Simulation summary

DD-RSH-CAM predicts that Mg on Ga's site in GaNbO4 (C2/m) has a transition level above valence band (0/-1) of 1.94 eV and a transition level below conduction band (0/-1) of 4.57 eV. HSE predicts that a (10$\bar{1}$0) slab of Ca$_2$BaTe$_3$ (P$\bar{3}$m1, No. 164) (top layer Ca (out of CaTe), then Te (out of CaTe) and BaTe, from the bulk band edges) has an electron affinity of 1.5 eV. r²SCAN gives substitutional Si adjacent to substitutional Si (Si$_{C}$–Si$_{C}$) in diamond (C) a transition level above valence band (+1/0) of 0.01 eV and a transition level above valence band (0/-2) of 4.53 eV. HSE gives a (1 1 0) slab of olivine-type Ca$_2$GeS$_4$ (top layer S, then S, from the bulk band edges) an ionization potential of 7.4 eV. r²SCAN+rVV10 with HSE06 band edges predicts that a substitutional Sm impurity at the Zn site (Sm$_{Zn}$) in Sn$_2$Zn$_2$As$_3$P (C2, No. 5) (in the growth environment that most promotes this defect) has a formation energy with Fermi level at valence band top (charge +1) of 1.79 eV, a formation energy with Fermi level at valence band top (charge 0) of 2.76 eV and a formation energy with Fermi level at valence band top (charge -1) of 4.28 eV. r²SCAN with HSE06 band edges predicts that the C interstitial (C$_{i}$) in C-type Sc$_2$O$_3$ (remark: further charges may be stable) has a transition level above valence band (+1/0) of 3.65 eV and a transition level below conduction band (+1/0) of 2.05 eV. r²SCAN+rVV10 predicts that Y$_3$TeI$_7$ (P3m1, No. 156) has an exfoliation energy of 12.2 meV/Å², an exfoliation energy of 71 meV/atom, a layer step in vacuum level of 0.25 eV and a layer thickness between outermost nuclei of 3.59 Å. r²SCAN predicts that a neutral vacancy on the Ge sublattice (V$_{Ge}$) in thortveitite-type Sc$_2$Ge$_2$O$_7$ (C2/m, No. 12) (Ge-rich) has a change of net moment of 0.0 μB.